First-principles data

| crystal | symmetry | system | expt. | functional | result |
|---|---|---|---|---|---|
| beta-InSe | - | - | a = 4, c = 16.62 Å (β, exfoliated flakes, X-ray diffraction) | r2SCAN+rVV10 | lattice constant a 4.021 Å; lattice constant c 16.95 Å |
| Zr6Al2P | P-62m | - | - | r²SCAN | lattice constant a 7.587 Å; lattice constant c 3.697 Å |
| Ca3Au4Zn2In2 | P-3m1 | - | - | GGA-PBEsol | lattice constant a 4.586 Å; lattice constant c 13.45 Å |
| SrYPb6 | Fm-3m | Ag_Pb center, on 1 of 24 sublattice sites | - | r²SCAN | lattice constant a 9.811 Å; mean distance from the doped site to its 12 nearest neighbours 3.412 Å; change in volume per atom -1.286 % |
| Ta2V2GeSi | P4mm | Al substituting for Ge, 1 in 4 | - | r²SCAN | lattice constant a 3.557 Å; lattice constant c 7.049 Å; mean distance from the doped site to its 9 nearest neighbours 2.620 Å; change in volume per atom 0.259 % |
| ordered Mg0.25Hg0.25Zn0.5Te | I-4 | Ga_Hg center, on 1 of 4 sublattice sites | - | r²SCAN | lattice constant a 6.373 Å; lattice constant c 12.39 Å; mean distance from the doped site to its 4 nearest neighbours 2.801 Å; change in volume per atom -0.090 % |
| 4Hb-TaS2 | P63/mmc | Ca_Ta center (site 1 of 2), on 1 of 12 sublattice sites | - | r2SCAN+D3(BJ) | lattice constant a 3.395 Å; lattice constant c 23.70 Å; mean distance from the doped site to its 6 nearest neighbours 2.632 Å; change in volume per atom 3.010 % |
| Ni2HfSi | Pmma | - | - | r²SCAN | lattice constant a 4.665 Å; lattice constant b 3.770 Å; lattice constant c 6.073 Å; density 10.07 g/cm³; mean distance to the nearest neighbour 2.425 Å; shortest distance between two atoms 2.306 Å |
| Ni9Al2Si | P4/mmm | - | - | r²SCAN | lattice constant a 3.504 Å; lattice constant c 10.51 Å; density 7.855 g/cm³; mean distance to the nearest neighbour 2.455 Å; mean distance from Si to its 12 nearest neighbours 2.448 Å |
| BaIrIn2 | R3m | Ge_In center (site 2 of 2), on 1 of 16 sublattice sites | - | r²SCAN | lattice constant a 4.672 Å; lattice constant c 17.91 Å; mean distance from the doped site to its 6 nearest neighbours 2.840 Å; change in volume per atom -1.162 % |
| TiPt2Se3Te3 | P3m1 | I substituting for Te (site 1 of 3), 1 in 12 | - | r2SCAN+D3(BJ) | lattice constant a 3.854 Å; lattice constant c 16.59 Å; mean distance from the doped site to its 3 nearest neighbours 2.767 Å; change in volume per atom 0.363 % |
| NiAs-type SnCu | - | Pd_Sn center, with 6.25% palladium | - | r²SCAN | lattice constant a 4.112 Å; lattice constant c 5.007 Å; mean distance from the doped site to its 6 nearest neighbours 2.668 Å; change in volume per atom -1.379 % |